LDA predicts that In₃Al₃P₃SbAs₂ (space group P31m, No. 157) has a hole mass (harmonic mean over directions) of 0.163 m_e and an energy of mixing from InAlPAs and InAlPSb in the P3m1 structure of 0.805 meV/atom. GLLB-SC gives a two-dimensional structure of Zr₂SnPtS₈ (space group C2/m, No. 12) (layer count 1) a hole mass (harmonic mean over directions) of 0.586 m_e. PBE predicts that LiCrPBr (space group P3m1, No. 156) has a hole mass (harmonic mean over directions) of 1.193 m_e and a largest spin moment on one atom of 2.760 μB. WC predicts that Zn₃Tl₃Al₂GaO₁₂ (space group Cm, No. 8) (remark: doubtful) has a hole mass (harmonic mean over directions) of 2.305 m_e. GLLB-SC gives Cd₄Mg₃ZnSe₃Te₅ (space group Pm, No. 6) a hole mass (harmonic mean over directions) of 0.390 m_e. LDA predicts that Sc₂MgZnAl₂O₈ (space group Imm2, No. 44) (remark: doubtful) has a hole mass (harmonic mean over directions) of 1.073 m_e. r2SCAN+D3(BJ) predicts that WMoSe₃Te (space group C2/m, No. 12) has a hole mass (harmonic mean over directions) of 1.081 m_e. RPBE gives ordered Ga₀.₈Al₀.₂P (space group I4̄m2, No. 119) a hole mass (harmonic mean over directions) of 0.239 m_e. PBEsol predicts that HfGeSi2O8 (space group P21) (remark: doubtful) has a hole mass (harmonic mean over directions) of 8.217 m_e. r2SCAN gives SrPbHfTiO₆ (space group Pmm2, No. 25) a hole mass (harmonic mean over directions) of 0.557 m_e. PBEsol predicts that a two-dimensional structure of CdMnBr₄ (remark: doubtful) has a hole mass (harmonic mean over directions) of 0.914 m_e. r2SCAN+D3(BJ) predicts that a two-dimensional structure of alpha-ZrNI (space group Pmmn, No. 59) (layer count 1) has a hole mass (harmonic mean over directions) of 0.333 m_e. WC gives Pb₂MoWO₈ (space group I4̄, No. 82) a hole mass (harmonic mean over directions) of 1.344 m_e. r2SCAN predicts that Cd10Se8TeS (space group C222) has a hole mass (harmonic mean over directions) of 0.229 m_e. r2SCAN predicts that Zn₃Cd₅S₄Se₂Te₂ (space group Cm, No. 8) has a hole mass (harmonic mean over directions) of 0.319 m_e and an energy of mixing from Cd4S2SeTe and Zn4S2SeTe in the Pm structure of 9.176 meV/atom. LDA gives As₂SSeBrCl (space group Pm, No. 6) (remark: doubtful) a hole mass (harmonic mean over directions) of 1.836 m_e.